Simulation summary

r2SCAN meta-GGA predicts that the F-43m phase of ZnSe with Cl-for-Se substitution at 6.25% of the Se positions (doping level 1.4×10²¹ cm⁻³) (periodic impurity array (q = 0), undoped r2SCAN latt. params., site sym. -43m) (remark: not checked against measurements) has a ⟨dNN⟩ around Cl of 2.582 Å, a deviation of the chlorine position from the ideal site of 0.00 Å and a mean bond distance between the atom to be replaced and its first neighbours in the perfect host crystal of 2.454 Å.